DFT results

DFT-r2SCAN gives Cu5Li2S5 [P3m1] a ΔE_f of -0.54 eV atom⁻¹.
rev-vdW-DF2 predicts that YGe2SbSe6 [R3] has a ΔE_f of -0.65 eV atom⁻¹.